Simulation summary

Calculations on the (110) face of B2 CaHg (7.9 Å film) with PBEsol yield a surface energy of 0.7 J/m².